Computed values

With DFT-r2SCAN, we obtain for the (110) surface of Ti8C4O3 (space group C2/m, no. 12) (terminated by half a plane of Ti over C2O, 4 Ti and C2O2 and, on the other side, terminated by half a plane of Ti over C2O2, 4 Ti and C2O) a mean surface energy of 3.20 J/m² and a mean tensile surface stress averaged over directions of 0.8 N/m.
Calculations on the (100) surface of antiperovskite La3AlN (space group Pm-3m, no. 221) (terminated by LaAl over La2N) with r²SCAN+rVV10 yield a work function of 2.75 eV.
With r²SCAN+rVV10, we obtain for the (101) surface of tetragonal CsAuI3 perovskite (space group I4/mmm, no. 139) (terminated by half a plane of Cs over I, from the bulk band edges) an ionization energy of 5.46 eV.
Calculations on the (110) surface of Y2Pt2In (space group P4/mbm, no. 127) (terminated by Y over Pt) with DFT-r2SCAN yield a work function of 3.18 eV.